First-principles data

gaseous NbCl4(OtBu), name: (tert-butoxo)tetrachloroniobium by ωB97M-V//ωB97X-D3(BJ) -> Cl 3p share of the orbital emptied by vertical ionization 100 %, root-mean-square radius of the orbital emptied by vertical ionization 2.4 Å